Calculated properties

With PBEsol on r2SCAN+rVV10 geometries, we obtain for a short-circuited TaN(111)/Hf0.5Zr0.5O2(001)/TaN(111) capacitor with Ta-terminated electrodes and monoclinic P21/c Hf0.5Zr0.5O2 (8 cation planes thick, ordered alloy, clamped to the polar phase's lattice, twofold axis a along the polar phase's long axis, rock-salt TaN strained to fit the film, abrupt single-domain model) (remark: not checked against measurements; a band edge may be pinned at the Fermi level; an electrode reconstructed in the reference capacitor) a ΔE_interfaces+field relative to the polar capacitor of 0.08 J/m^2.